Simulation summary

formula	symmetry	method	remark	formation energy [eV per atom]
Sr₄SbAsBr₂	No. 119	LAK	doubtful: it includes the strain energy of another functional's geometry	-1.76
Ru₃Co₂Ga₅	No. 166	DFT (PBEsol)	-	-0.32
Ca₂Ir₄LiSi₃	No. 115	vdW-DF3-opt2	doubtful: it includes the strain energy of another functional's geometry	-0.79
CaCoNiSi₂	No. 74	r2SCAN meta-GGA	-	-0.60
MgCu₂Ga	No. 119	DFT (PBEsol)	-	-0.09
Nb₂V₂B₃	No. 12	DFT (PBEsol)	-	-0.39
RhNi₇	No. 225	PET-OMat-S (machine-learned potential)	-	0.02
LiVPt₂	No. 123	HSE06 hybrid DFT	doubtful: it includes the strain energy of another functional's geometry	-0.64